{"compound": "TiO₂ termination of the clean tetragonal SrTiO₃(001) surface", "system": "etch step *Ti + *OH + HBr(g) → *Ti-Br + H2O(g) (HBr turning OH into H2O, with its Br going to Ti; once the site has reacted with 1 HBr), simulation cell with a 1.21 nm² cross-section parallel to the surface", "method": "HSE06-D3(BJ)//r2SCAN+rVV10", "remark": "not checked against measurements; a barrierless path may exist; the reference surface relaxed to a lower form", "ΔE‡ relative to the adsorbed state [eV]": 0.26, "transition-state energy relative to the separated reactants [eV]": -0.56, "reverse barrier from the adsorbed products [eV]": 0.70, "overall barrier including desorption (largest rise from any state to a later one) [eV]": 0.78}